Simulation summary

Experimentally, unstrained PbTe (cubic, Fm-3m) has a band gap of 0.31 eV (298 K). HSE06 predicts that rock-salt PbTe (Fm-3m) (+3.6% uniaxial strain along [111], other dimensions held) has a calculated band gap E_g of 1.01 eV.
PBEsol+SOC predicts that TaRhCo (P63/mmc) (+1.5% biaxial strain in the (0001) plane) has a calculated band gap E_g of 0.00 eV.